DFT results

* rhombohedral In-Sn compound In5Sn [R32]: DFT-PBEsol calculated band gap 0.00 eV